Calculated properties

r2SCAN+rVV10 run on pristine Ru(0001), band of the Ru-C stretch of C bonded to O and Ru (2 modes per cell) at the reacting site after the step W(CO)5* → W(CO)4* + CO* (earlier: W(CO)6 dissociates at its bond to CO), cell area 1.0 nm² (remark: the product may have lower forms) finished: average length of the stretching bonds = 1.887 Å, interatomic force constant along the bond axis, from the Cartesian Hessian = 10.1 eV/Å²
PBEsol ΔSCF on r2SCAN+rVV10 geometries run on hydroxylated wurtzite ZnO(0001), with 5.6 bridging OH per nm², C atom (in C3H9Si; bonded to 3 H and Si; one of 3 alike) of reacted SiHMe3 (split into C3H9Si (on O) and H (on Zn)), coverage 0.92 per nm² (remark: not checked against measurements; the slab has an unscreened polarization field; other products may be lower) finished: core-level C 1s binding-energy shift (relative to C bonded to 3 H and Si in gaseous SiHMe3) = -2.64 eV
r2SCAN+rVV10 run on α-cristobalite SiO2(101) with 4.9 single silanols per nm², gain peak (mostly the C-H stretch of CH3 bonded to N) in the infrared difference spectrum (after less before, reacting groups only, field normal to the surface, 20 cm-1 line width) of the step Zr-O-H* + Hf(NMe2)4 → Zr-O-Hf(NMe2)3* + HNMe2 (earlier: ZrCl4 binds at O-H and loses Cl as HCl, then H2O replaces the grafted group's Cl with OH, releasing HCl (three times)), 1.6 nm² cell (remark: not checked against measurements; the product may have lower forms) finished: IR intensity gain per cell, expressed as a single line of equal peak height = 22 km/mol
LC-ωPBE-D3(BJ)/SMD//B3LYP-D4 run on aqueous cleavage of the Si-O bond of Si(OH)3-OC2H5 (a cluster model of deposited SiO2) by water, 3 additional explicit water molecules, pure water, associative mechanism (remark: this method missed its lab check) finished: ΔG‡ at 25 °C (maximum rise in G from the reactants or any prior minimum) = 93.7 kJ mol⁻¹, log10 of the Eyring rate constant per bond (s⁻¹) in pure water at 25 °C = -3.6